Calculations on Hg4PoTe3 (Pm-3m, #221) with HSE06 yield a density of states within about 0.4 eV of the Fermi level of 0.441 states/eV per atom and an energy of mixing from HgPo and HgTe in the Fm-3m structure of 3.729 meV/atom.
With HISS, we obtain for a neutral Pd vacancy defect (site 2 of 5) in AuPd14Zr (P4/mmm, #123) (supercell of 32 atoms) a density of states within about 0.4 eV of the Fermi level of 0.710 states/eV per atom.
With r2SCAN, we obtain for the (0001) surface plane of Mo2VTi2 (R-3m, #166) (slab thickness = 4.5 Å) a work function of 3.55 eV.
Calculations on AlNiPdRh (F-43m, #216) with LDA (remark: doubtful: it includes the strain energy of another functional's geometry) yield a formation energy of -0.51 eV/atom.
Calculations on a neutral Mg vacancy (next to 6 In and 2 Mg) in Ca3Mg3In8 (C2/m) (28-atom cell) with PBEsol yield a density of states within about 0.4 eV of the Fermi level of 0.360 states/eV per atom.
With PET-OMat-S (machine-learned potential), we obtain for a neutral Nb vacancy in Sr2LaNbN4 (Pmn21) (32-atom cell, from the pure elements) a formation energy of 12.28 eV.
Calculations on IrMo3Ta4 (Pmmm, #47) with PBEsol+DMFT yield a largest lasting moment of a d shell in the paramagnet of 0.062 μB and a largest instantaneous moment of a d shell of 1.705 μB.
Calculations on a Si-on-Sn substitution in SnCaF6 (Fm-3m, #225) (1-in-4 replacement) with r2SCAN yield a calculated widest gap near the Fermi level of 6.024 eV and a calculated gap between filled and empty levels of 6.024 eV.
With BEEF-vdW, we obtain for As4SeS3Br4 (Cm) a hole mass (harmonic mean over directions) of 2.398 m_e.
With HSE06, we obtain for the (11-20) surface plane of ZnHg2MgS4 (R3m, #160) (slab thickness = 10.1 Å) a calculated smallest direct gap of 2.297 eV.
Calculations on SnInMn (P4/mbm, #127) with PBEsol+DMFT yield a largest lasting moment of a d shell in the paramagnet of 2.434 μB and a largest instantaneous moment of a d shell of 2.913 μB.
With PBEsol, we obtain for Cu5Ni2Co (R3m, #160) a density of states within about 0.2 eV of the Fermi level of 0.709 states/eV per atom, a spin polarisation near the Fermi level of -44.78 %, a shear modulus (Hill average) of 75.75 GPa, a Young's modulus (Hill average) of 200.8 GPa, an elastic constant C11 of 326.0 GPa and an elastic constant C12 of 141.6 GPa.
With PBEsol, we obtain for V2NiSe4 (P-1, #2) (remark: doubtful: the average over energy may be far from the value at the Fermi level itself, and can even change the other way) a density of states within about 0.4 eV of the Fermi level of 0.751 states/eV per atom.
With HSE06, we obtain for a neutral As vacancy defect (site 3 of 4) in Ga8As5Sb3 (Pmm2, #25) (supercell of 32 atoms) a calculated gap between filled and empty levels of 0.000 eV.
Calculations on the (001) surface plane of Ni4MgAs2 (P42/mnm, #136) (slab thickness = 9.1 Å) with OFR2 (remark: doubtful: it includes the strain energy of another functional's geometry) yield a surface energy of 1.53 J/m2.
With r2SCAN+D3(BJ)+SOC, we obtain for a neutral Zr interstitial in K3ZrNb2O9 (P-3m1) (30-atom cell) a density of states within about 0.4 eV of the Fermi level of 0.222 states/eV per atom.
Calculations on a Ge-on-P substitution (site 2 of 4) in GaIn2P2As (Cm, #8) (1-in-12 replacement) with PBEsol yield a substitution energy of 1.38 eV.
With HISS, we obtain for the (0001) surface of Zr6Ti12O (R-3m) (9.6 Å film) (remark: doubtful: it includes the strain energy of another functional's geometry) a surface energy of 2.34 J/m2.
With r2SCAN+D3(BJ)-ATM, we obtain for V substituting for Ti in LaTiAlGe2 (I-4m2) (1 in 5) (remark: doubtful: it includes the strain energy of another functional's geometry) a substitution energy of 0.64 eV.
With HSE06, we obtain for a Sn-on-Ti substitution (next to 3 C) in Al2Ti5C2N (R-3m, #166) (1-in-20 replacement) a density of states within about 0.4 eV of the Fermi level of 0.293 states/eV per atom.
With r2SCAN+rVV10, we obtain for a neutral Nb vacancy defect in NbHfAlO6 (P42nm, #102) (supercell of 36 atoms) a calculated gap between filled and empty levels of 0.503 eV.
With HSE06, we obtain for a neutral In self-interstitial in In8Mg4Ba (C2/m, #12) (supercell of 26 atoms) (remark: doubtful) a density of states within about 0.4 eV of the Fermi level of 0.341 states/eV per atom.
Calculations on Pt7ZnSc4 (Imm2, #44) (intermediate defect pair) with PET-MAD-S 1.6 (machine-learned potential) yield an interaction energy of the pair (negative for attraction) of 0.069 eV.
With PBEsol, we obtain for BaPdSi3 (I4mm) a formation energy of -0.59 eV/atom.